Within LDA, Nb3Mo2WRu3Ni3 (P-1) (remark: doubtful: it includes the strain energy of another functional's geometry) is found to have a mixing energy relative to NbMoRuNi and NbWRuNi in the Pmmm structure of -0.780 meV atom⁻¹.